Computed values

Ga3Al3As3Bi2Sb (Cm)
functional: MACE-MPA-0 (machine-learned potential)
formation energy: -0.18 eV/atom

Ir3Ti3GeSi2 (P-6)
functional: SevenNet-0 (machine-learned potential)
formation energy: -0.92 eV/atom

ordered PtGe0.5Si0.5 (Pm)
functional: PET-MAD-S 1.6 (machine-learned potential)
formation energy: -0.58 eV/atom

Heusler AlRu2Ti (Fm-3m)
functional: DFT-PBEsol
formation energy: -0.73 eV/atom

ScGe2SbTe5 (P3m1)
functional: PET-OMat-S (machine-learned potential)
remark: doubtful: it includes the strain energy of another functional's geometry
formation energy: -0.40 eV/atom

Al4CuNiPt2 (Amm2)
functional: DFT-r2SCAN
remark: doubtful: it includes the strain energy of another functional's geometry
formation energy: -0.74 eV/atom

tetragonal barium titanate (P4mm)
functional: DFT-PBE
formation energy: -3.10 eV/atom
measured: formation enthalpy = -1659.8 kJ/mol (298 K)

Mg5STe4 (R3m)
functional: DFT-PBEsol
formation energy: -0.90 eV/atom